DFT (r2SCAN) run on Sc3AgAu in Cmcm, No. 63 finished: Fermi-level density of states = 0.73 per eV per atom
r2SCAN+U run on Ag4PuF10 in I4/m, No. 87 finished: Fermi-level density of states = 0.47 per eV per atom
DFT (r2SCAN) run on MnPd4Cu2Te in R-3m, No. 166 finished: Fermi-level density of states = 0.35 per eV per atom
DFT (r2SCAN) run on Rh3H8 in Pm-3m finished: Fermi-level density of states = 0.29 per eV per atom
DFT (r2SCAN) run on La2MgNi4Sn3 in P-4m2, No. 115 finished: Fermi-level density of states = 0.65 per eV per atom
DFT (r2SCAN) run on Hf6BAs2 in P-62m, No. 189 finished: Fermi-level density of states = 0.23 per eV per atom
DFT (r2SCAN) run on MgMn3Ru3As4 in P-6m2, No. 187 finished: Fermi-level density of states = 0.32 per eV per atom
r2SCAN+rVV10 run on Ag6BiCl12 in R-3, No. 148 finished: Fermi-level density of states = 0.60 per eV per atom
DFT (r2SCAN) run on LaRhAg in Cmcm, No. 63 finished: Fermi-level density of states = 0.52 per eV per atom
DFT (r2SCAN) run on BaRhSn in C2/m, No. 12 finished: Fermi-level density of states = 0.42 per eV per atom
DFT (r2SCAN) run on Y2Ga9Sn in P4/mmm finished: Fermi-level density of states = 0.44 per eV per atom
DFT (r2SCAN) run on BaTaS3 in Pnma finished: Fermi-level density of states = 0.29 per eV per atom
DFT (r2SCAN) run on Fe2NiB2 in P4/mbm finished: Fermi-level density of states = 0.45 per eV per atom